Simulation summary

r2SCAN predicts that an In atom (neighbours O at 2.05, 2.07, 2.14, 2.16 and 2.28 Å; nearest metal Ga at 2.85 Å; 2.43 Å from the defect) at an O vacancy (charge +2; the missing O was bonded to 4 In; nearest metals In at 2.4 Å, In at 2.4 Å, In at 2.6 Å, In at 2.7 Å and Ga at 3.3 Å) in amorphous In-Ga-Zn oxide (In:Ga:Zn = 3:2:1) (remark: not checked against measurements; a learned potential made the glass; includes a lasting rearrangement of the glass; without the cell's charged background, about 0.2 eV higher per unit of positive charge; with the core hole its sign may differ) has an initial-state In 1s binding-energy shift (relative to its element's mean in the defect-free film) of 0.45 eV and an initial-state In 1s binding-energy shift (relative to the same atom without the defect) of 0.27 eV.